Relaxed structures from a DFT study of the aqueous equilibrium [Hf(C6H4O2)2(H2O)3] ⇌ [Hf(C6H4O2)2(OH)(H2O)2]⁻ + H⁺; ligand, in any protonation state: catecholate

They can include metastable forms and fragments. Learned potentials proposed many of the starting structures.

A dissolved species (12 C, 16 H, 1 Hf and 8 O atoms, singlet), relaxed in B3LYP-D4 in a continuum of water:
37
pbc="F F F"
Hf 0.073 -0.971 -1.036
O -2.099 0.931 1.261
C -3.246 0.273 0.868
C -4.491 0.563 1.422
C -5.632 -0.128 0.995
C -5.513 -1.111 0.008
C -4.263 -1.401 -0.546
C -3.106 -0.72 -0.131
O -1.915 -0.997 -0.66
H -4.559 1.336 2.193
H -6.604 0.106 1.434
H -6.396 -1.657 -0.335
H -4.156 -2.167 -1.319
O 2.078 1.417 0.912
C 3.274 1.012 0.356
C 4.492 1.567 0.744
C 5.685 1.126 0.158
C 5.647 0.127 -0.818
C 4.423 -0.429 -1.206
C 3.215 -0.001 -0.63
O 2.05 -0.533 -1.002
H 4.497 2.347 1.51
H 6.636 1.566 0.469
H 6.571 -0.226 -1.282
H 4.38 -1.211 -1.967
O 0.36 -2.963 -0.817
O -0.085 -0.785 -3.045
O -0.19 1.353 -0.752
O 0.23 -0.657 1.297
H 0.605 1.652 -0.26
H 0.944 0.004 1.43
H -0.373 -3.583 -0.699
H -0.932 -0.824 -3.511
H 2.225 2.115 1.57
H -2.302 1.593 1.943
H -0.931 1.465 -0.116
H -0.59 -0.189 1.563

A dissolved species (12 C, 14 H, 1 Hf and 7 O atoms, singlet), relaxed in B3LYP-D4 in a continuum of water:
34
pbc="F F F"
Hf -0.287 -0.085 -0.709
O -1.469 -1.881 -0.505
C -1.478 -2.417 0.725
C -2.114 -3.614 1.073
C -2.059 -4.075 2.399
C -1.373 -3.349 3.376
C -0.729 -2.145 3.039
C -0.781 -1.681 1.725
O -0.204 -0.533 1.298
H -2.65 -4.178 0.304
H -2.558 -5.011 2.664
H -1.333 -3.713 4.406
H -0.189 -1.564 3.792
O -0.418 1.979 -0.324
C 0.72 2.699 -0.38
C 0.806 4.073 -0.144
C 2.054 4.714 -0.237
C 3.201 3.984 -0.561
C 3.121 2.601 -0.799
C 1.884 1.959 -0.71
O 1.684 0.641 -0.913
H -0.098 4.633 0.108
H 2.122 5.789 -0.053
H 4.169 4.488 -0.632
H 4.012 2.02 -1.053
O -0.492 -0.114 -2.975
O 1.123 -1.832 -1.167
O -2.452 0.535 -0.988
H -1.337 -0.356 -3.389
H 0.209 -0.528 -3.507
H 0.744 -2.644 -1.541
H 1.952 -1.647 -1.638
H -2.686 1.382 -1.4
H -3.094 -0.131 -1.285

A dissolved species (12 C, 16 H, 1 Hf and 8 O atoms, singlet), relaxed in B3LYP-D4 in a continuum of water:
37
pbc="F F F"
Hf -0.151 0.094 0.547
O -1.016 -1.667 -0.205
C -1.307 -2.223 -1.386
C -0.623 -3.364 -1.844
C -0.945 -3.964 -3.067
C -1.962 -3.424 -3.859
C -2.644 -2.28 -3.427
C -2.325 -1.671 -2.21
O -3.03 -0.567 -1.829
H 0.163 -3.778 -1.207
H -0.401 -4.854 -3.394
H -2.226 -3.884 -4.815
H -3.436 -1.838 -4.037
O 1.057 1.76 0.063
C 1.453 2.566 1.066
C 2.23 3.715 0.907
C 2.583 4.474 2.037
C 2.162 4.083 3.311
C 1.38 2.926 3.478
C 1.025 2.169 2.359
O 0.281 1.047 2.394
H 2.555 4.011 -0.095
H 3.191 5.375 1.913
H 2.439 4.676 4.186
H 1.045 2.611 4.469
O -1.884 1.02 0.041
O 1.706 -1.198 0.992
O -1.181 -1.014 2.275
O 0.639 -0.089 -1.588
H -0.815 -0.907 3.167
H 1.429 0.44 -1.785
H 2.115 -1.137 1.871
H -1.963 1.978 -0.065
H -2.588 -0.051 -1.103
H 1.689 -2.141 0.76
H -1.364 -1.957 2.134
H 0.719 -0.937 -2.055

A dissolved species (12 C, 14 H, 1 Hf and 7 O atoms, singlet), relaxed in B3LYP-D4 in a continuum of water:
34
pbc="F F F"
Hf -0.151 0.808 -0.267
O 0.093 -0.428 1.671
C -0.969 -0.478 2.557
C -0.98 -1.183 3.75
C -2.141 -1.136 4.539
C -3.245 -0.391 4.112
C -3.216 0.315 2.901
C -2.066 0.279 2.1
O -1.93 0.908 0.929
H -0.102 -1.757 4.056
H -2.174 -1.683 5.483
H -4.148 -0.357 4.728
H -4.079 0.895 2.565
O 0.523 1.098 -2.254
C 1.66 0.47 -2.611
C 2.256 0.558 -3.871
C 3.446 -0.145 -4.127
C 4.032 -0.93 -3.129
C 3.437 -1.025 -1.859
C 2.255 -0.328 -1.599
O 1.598 -0.346 -0.421
H 1.789 1.175 -4.644
H 3.913 -0.074 -5.113
H 4.958 -1.474 -3.333
H 3.886 -1.636 -1.071
O -1.697 2.068 -1.382
O -1.258 -1.069 -1.046
O 0.714 2.431 0.535
H 0.307 2.962 1.234
H -1.688 2.026 -2.352
H -1.032 -1.418 -1.924
H -2.619 1.977 -1.09
H -2.225 -1.125 -0.967
H 0.852 -0.989 1.901

A dissolved species with 12 outer waters (12 C, 38 H, 1 Hf and 19 O atoms, singlet), relaxed in B3LYP-D4 in a continuum of water:
70
pbc="F F F"
Hf -0.453 0.458 0.291
O -1.685 -1.379 0.411
C -1.788 -1.915 1.645
C -2.489 -3.087 1.94
C -2.512 -3.57 3.259
C -1.84 -2.885 4.275
C -1.139 -1.702 3.987
C -1.116 -1.216 2.679
O -0.471 -0.089 2.301
H -3.007 -3.618 1.137
H -3.059 -4.488 3.486
H -1.859 -3.265 5.3
H -0.611 -1.153 4.772
O -0.54 2.52 0.804
C 0.611 3.215 0.91
C 0.697 4.568 1.243
C 1.961 5.179 1.315
C 3.121 4.441 1.056
C 3.037 3.079 0.721
C 1.783 2.472 0.645
O 1.573 1.173 0.342
H -0.216 5.134 1.446
H 2.033 6.238 1.576
H 4.1 4.922 1.116
H 3.935 2.49 0.518
O -0.531 0.582 -1.928
O 0.924 -1.247 -0.219
O -2.571 1.111 0.033
H -1.296 0.178 -2.435
H 0.301 0.35 -2.446
H 0.534 -2.041 -0.656
H 1.787 -1.049 -0.652
H -2.773 2.038 -0.257
H -3.22 0.481 -0.377
O 3.302 -0.263 -1.17
H 2.926 0.388 -0.532
H 3.912 -0.862 -0.668
O 1.645 0.036 -3.319
H 1.541 -0.78 -3.831
H 2.336 -0.166 -2.643
O 2.271 -0.248 2.707
H 2.361 0.212 1.849
H 1.294 -0.228 2.812
O -2.565 -0.366 -3.353
H -2.855 0.445 -3.851
H -2.324 -1.025 -4.022
O 2.979 -2.846 2.065
H 2.209 -3.333 1.696
H 2.647 -1.949 2.314
O -3.944 -0.959 -1.02
H -3.19 -1.351 -0.517
H -3.579 -0.845 -1.925
O 4.823 -2.029 0.248
H 4.158 -2.408 0.883
H 5.11 -2.777 -0.298
O -2.58 3.757 -0.512
H -2.178 3.715 -1.408
H -1.814 3.554 0.075
O -1.258 3.147 -2.896
H -0.864 2.322 -2.536
H -0.516 3.666 -3.243
O -0.586 -3.322 -1.042
H -0.857 -3.473 -1.96
H -1.229 -2.678 -0.649
O -3.225 2.01 -4.454
H -3.049 2.105 -5.402
H -2.509 2.52 -4.003
O 0.857 -4.421 1.118
H 0.364 -4.152 0.314
H 1.163 -5.322 0.936

A dissolved species with 12 outer waters (12 C, 38 H, 1 Hf and 19 O atoms, singlet), relaxed in B3LYP-D4 in a continuum of water:
70
pbc="F F F"
Hf 0.723 -0.469 -0.224
O -0.78 -2.082 -0.117
C -1.208 -2.386 1.123
C -2.188 -3.34 1.41
C -2.579 -3.556 2.742
C -1.997 -2.823 3.779
C -1.008 -1.862 3.5
C -0.611 -1.648 2.178
O 0.312 -0.74 1.799
H -2.644 -3.902 0.591
H -3.347 -4.301 2.962
H -2.307 -2.992 4.813
H -0.543 -1.282 4.301
O 0.832 1.644 0.148
C 2.032 2.172 0.476
C 2.241 3.503 0.84
C 3.542 3.93 1.155
C 4.613 3.033 1.105
C 4.403 1.691 0.744
C 3.112 1.262 0.432
O 2.779 0.002 0.087
H 1.394 4.193 0.872
H 3.712 4.971 1.441
H 5.622 3.372 1.352
H 5.233 0.98 0.708
O 0.866 -0.583 -2.397
O 1.888 -2.408 -0.35
O -1.229 0.458 -0.804
H 0.063 -0.598 -3.01
H 1.647 -0.996 -2.869
H 1.429 -3.141 -0.835
H 2.822 -2.379 -0.661
H -1.24 1.351 -1.221
H -1.897 -0.116 -1.25
O -2.85 -1.498 -1.772
H -2.166 -1.949 -1.222
H -3.584 -1.3 -1.14
O -3.113 0.357 2.188
H -2.571 -0.357 2.572
H -3.699 0.635 2.909
O -2.259 4.323 0.218
H -1.955 3.655 0.888
H -3.209 4.161 0.111
O 0.18 -4.158 -1.515
H -0.384 -3.464 -1.091
H 0.086 -4.013 -2.469
O 1.65 0.845 3.6
H 1.158 0.271 2.966
H 2.024 1.545 3.044
O -1.578 2.128 -4.105
H -1.224 2.481 -3.256
H -1.032 2.531 -4.797
O -1.256 -0.588 -3.933
H -1.414 0.384 -4.036
H -1.951 -0.897 -3.316
O 4.376 -1.65 -1.206
H 5.238 -1.868 -0.821
H 3.988 -0.909 -0.667
O -1.203 2.452 1.88
H -1.835 1.707 1.962
H -0.488 2.122 1.287
O -0.717 3.022 -1.652
H -0.003 2.706 -1.051
H -1.309 3.564 -1.075
O 3.015 -1.593 -3.584
H 2.882 -2.5 -3.901
H 3.631 -1.676 -2.819
O -4.67 -0.845 0.185
H -4.13 -0.408 0.884
H -5.313 -0.174 -0.088

A dissolved species with 12 outer waters (12 C, 38 H, 1 Hf and 19 O atoms, singlet), relaxed in B3LYP-D4 in a continuum of water:
70
pbc="F F F"
Hf 0.247 -0.253 0.027
O 0.55 -1.296 2.036
C -0.421 -1.11 2.997
C -0.417 -1.72 4.245
C -1.482 -1.46 5.123
C -2.523 -0.613 4.732
C -2.518 -0.005 3.468
C -1.455 -0.246 2.588
O -1.35 0.285 1.364
H 0.4 -2.388 4.526
H -1.495 -1.931 6.109
H -3.354 -0.419 5.415
H -3.328 0.659 3.156
O 1.062 0.246 -1.876
C 2.31 -0.191 -2.141
C 3.071 0.213 -3.24
C 4.364 -0.311 -3.412
C 4.882 -1.226 -2.491
C 4.119 -1.634 -1.383
C 2.833 -1.119 -1.209
O 2.009 -1.426 -0.183
H 2.652 0.932 -3.949
H 4.964 0.004 -4.269
H 5.889 -1.628 -2.626
H 4.522 -2.343 -0.657
O -1.424 0.631 -1.204
O -0.869 -2.14 -0.438
O 1.285 1.375 0.77
H 0.912 1.821 1.545
H -1.378 0.474 -2.181
H -1.034 -2.265 -1.415
H -2.367 0.467 -0.915
H -1.763 -2.22 0.007
H 1.492 -1.455 2.433
O 1.833 3.322 -1.013
H 2.263 2.901 -1.772
H 1.7 2.584 -0.358
O -1.16 3.047 -4.186
H -1.111 3.279 -3.227
H -2.042 3.331 -4.469
O 2.839 -3.669 1.08
H 2.07 -4.193 1.352
H 2.461 -2.898 0.58
O -1.26 -2.356 -3.087
H -2.134 -2.701 -3.326
H -1.233 -1.448 -3.457
O -0.914 3.389 -1.425
H 0.066 3.449 -1.321
H -1.1 2.431 -1.323
O -3.296 -2.235 0.687
H -3.621 -1.368 0.345
H -3.202 -2.102 1.644
O 3.77 0.623 1.651
H 2.888 0.929 1.312
H 4.082 1.337 2.226
O -1.891 2.965 1.331
H -1.557 3.293 0.473
H -1.648 2.005 1.336
O -0.769 0.327 -3.813
H 0.068 0.36 -3.283
H -0.947 1.261 -4.076
O -4.522 2.318 1.072
H -5.017 3.014 0.614
H -3.598 2.668 1.167
O -3.949 0.181 -0.467
H -4.24 0.959 0.084
H -4.571 0.132 -1.209
O 2.895 -1.611 2.962
H 3.131 -2.398 2.423
H 3.332 -0.838 2.521

A dissolved species with 12 outer waters (12 C, 38 H, 1 Hf and 19 O atoms, singlet), relaxed in B3LYP-D4 in a continuum of water:
70
pbc="F F F"
Hf 0.7 0.18 0.22
O 1.114 -0.983 2.143
C 0.172 -0.971 3.144
C 0.273 -1.66 4.344
C -0.795 -1.578 5.253
C -1.93 -0.825 4.937
C -2.018 -0.132 3.719
C -0.953 -0.192 2.812
O -0.919 0.438 1.632
H 1.164 -2.252 4.563
H -0.735 -2.112 6.204
H -2.761 -0.771 5.645
H -2.901 0.462 3.47
O 1.28 0.386 -1.856
C 2.326 -0.351 -2.288
C 2.748 -0.43 -3.617
C 3.863 -1.224 -3.937
C 4.543 -1.923 -2.936
C 4.12 -1.846 -1.598
C 3.011 -1.062 -1.276
O 2.503 -0.919 -0.037
H 2.208 0.126 -4.388
H 4.196 -1.291 -4.976
H 5.41 -2.538 -3.191
H 4.643 -2.392 -0.808
O -0.892 1.411 -0.753
O -0.436 -1.629 -0.395
O 1.642 1.86 0.95
H 1.124 2.467 1.5
H -0.791 1.63 -1.709
H -0.55 -1.8 -1.377
H -1.82 1.042 -0.658
H -1.315 -1.803 0.038
H 2.072 -1.206 2.414
O 0.648 4.34 -3.011
H 1.298 3.967 -2.363
H 0.035 4.869 -2.48
O 2.449 2.967 -1.464
H 2.143 2.121 -1.849
H 2.233 2.81 -0.516
O -3.332 0.367 -0.676
H -3.866 0.992 -0.126
H -3.251 -0.461 -0.149
O -2.841 -1.958 0.744
H -3.359 -2.782 0.563
H -2.818 -1.854 1.709
O 3.638 -1.313 2.365
H 3.852 -0.362 2.534
H 3.505 -1.323 1.385
O -2.047 2.88 1.899
H -1.642 3.466 1.242
H -1.61 1.999 1.755
O 3.898 1.429 2.446
H 3.081 1.609 1.911
H 3.745 1.871 3.294
O -4.534 2.162 1.001
H -3.674 2.515 1.344
H -4.97 2.916 0.576
O -2.575 0.052 -3.378
H -1.908 0.765 -3.477
H -2.939 0.183 -2.475
O -0.808 -2.004 -2.988
H -1.456 -1.279 -3.191
H 0.007 -1.751 -3.451
O -4.262 -4.217 0.205
H -3.772 -4.829 -0.367
H -5.075 -4.023 -0.288
O -0.379 1.79 -3.445
H -0.072 2.726 -3.399
H 0.362 1.252 -3.07

A dissolved species with 12 outer waters (12 C, 40 H, 1 Hf and 20 O atoms, singlet), relaxed in B3LYP-D4 in a continuum of water:
73
pbc="F F F"
Hf 0.652 -0.246 0.617
O 0.009 -1.955 -0.459
C -0.857 -2.545 -1.285
C -0.849 -3.947 -1.438
C -1.724 -4.598 -2.313
C -2.642 -3.858 -3.062
C -2.683 -2.467 -2.912
C -1.816 -1.812 -2.036
O -1.897 -0.446 -1.948
H -0.127 -4.523 -0.854
H -1.682 -5.686 -2.407
H -3.33 -4.353 -3.751
H -3.399 -1.863 -3.474
O 1.238 1.799 0.33
C 1.309 2.612 1.407
C 1.549 3.986 1.343
C 1.612 4.728 2.535
C 1.437 4.097 3.77
C 1.196 2.715 3.836
C 1.129 1.975 2.653
O 0.899 0.644 2.592
H 1.687 4.465 0.371
H 1.798 5.804 2.49
H 1.488 4.679 4.694
H 1.058 2.211 4.796
O -1.282 0.395 0.44
O 2.727 -1.073 0.998
O 0.007 -1.787 2.148
O 1.498 -0.039 -1.436
H -0.2 -1.489 3.066
H 2.185 0.643 -1.639
H 2.965 -1.143 1.959
H -1.558 1.337 0.426
H -1.619 -0.119 -1.037
H 2.872 -1.951 0.567
H -0.755 -2.368 1.873
H 1.642 -0.817 -2.039
O 2.041 -2.132 -3.037
H 2.288 -2.735 -2.302
H 1.216 -2.501 -3.389
O -2.21 -3.215 1.575
H -2.117 -3.645 0.709
H -2.789 -2.432 1.404
O -0.584 1.188 -3.702
H -1.041 0.526 -3.131
H 0.283 0.795 -3.887
O 3.272 2.019 -1.502
H 2.981 2.753 -2.09
H 2.691 2.119 -0.715
O -0.146 3.063 -1.713
H 0.36 2.581 -1.014
H -0.302 2.393 -2.421
O 2.106 4.169 -2.872
H 2.014 4.098 -3.834
H 1.238 3.866 -2.508
O 2.986 -0.774 3.653
H 2.178 -0.239 3.458
H 2.673 -1.515 4.194
O -2.416 2.887 -0.07
H -3.098 2.337 -0.51
H -1.718 3.038 -0.748
O -3.549 -0.833 1.144
H -3.842 -0.491 2.003
H -2.684 -0.371 0.958
O -4.269 0.911 -1.105
H -4.265 0.371 -0.289
H -3.592 0.462 -1.649
O 2.427 -3.291 -0.531
H 1.488 -3 -0.426
H 2.456 -4.214 -0.237
O -0.57 -0.53 4.511
H -0.015 0.083 3.968
H -0.028 -0.747 5.284
